Crystal	Symmetry	Case	Method	Remark	Substitution energy [eV]
TaIrSi	Pnma	Bi substituting for Ir, 1 in 8	optB86b-vdW	doubtful: it includes the strain energy of another functional's geometry	6.71
Zn2Ba2PAsO	Cm, #8	Cu replacing Zn (CuZn) (site 2 of 2), 1/8 substitution	DFT (PBEsol)	-	0.72
lanthanum orthoarsenate	I41/a, #88	P replacing As (PAs), 1/10 substitution	PET-OMat-S (machine-learned potential)	-	-3.59
magnesium tetraboride	Pnma, #62	Pd replacing Mg (PdMg), 1/8 substitution	PET-OMat-S (machine-learned potential)	-	1.20
infinite-layer CuCaO2	-	Rh replacing Cu (RhCu), 1/8 substitution	MACE-MPA-0 (machine-learned potential)	-	0.99
Ga4CaO7	C2/c, #15	W replacing Ca (WCa), 1/4 substitution	DFT-LDA	doubtful: it includes the strain energy of another functional's geometry	8.71
W3B2	P4/mbm, #127	P replacing B (PB), 1/12 substitution	DFT (PBEsol)	-	1.35
ZrBaAs2O8	P-3, #147	Sb replacing As (SbAs), 1/6 substitution	r2SCAN meta-GGA	doubtful	1.17
Au3SnSb2	I4/mmm	Mg substituting for Sn, 1 in 5	PET-OMAD-S (machine-learned potential)	-	-0.51
BaLaF5	C2/c	K substituting for Ba, 1 in 6	DFT (PBEsol)	-	6.67
Ca2Pd4SnSi3	P-4m2	Ga substituting for Si (5-fold site), 1 in 12	r2SCAN meta-GGA	-	0.14
Pd3Te4	I41/amd, #141	Ni replacing Pd (NiPd) (4-fold site), 1/12 substitution	PET-OMat-S (machine-learned potential)	-	0.48
AuTi3H3	Pm-3n, #223	Ga replacing Au (GaAu), 1/4 substitution	r²SCAN+SOC	-	0.29
Hf5C4N	C2/m, #12	Zr replacing Hf (ZrHf) (site 1 of 3), 1/15 substitution	r²SCAN+D3(BJ)	-	0.13
RhNb	Pmma, #51	Co replacing Rh (CoRh) (site 2 of 2), 1/12 substitution	DFT (PBEsol)	-	0.85
ZrTeS4	Pmn21, #31	As replacing S (AsS) (site 1 of 4), 1/16 substitution	HSE06+D3(BJ)	doubtful: it includes the strain energy of another functional's geometry	2.53